DFT results

Calculations on a single N adatom on bare InP(110) with r2SCAN+rVV10 (remark: not checked against measurements; the adatom is metastable, as it's lower once it enters or rearranges the surface) yield an E_b of the adatom relative to the free atom (negative = bound) of -2.916 eV.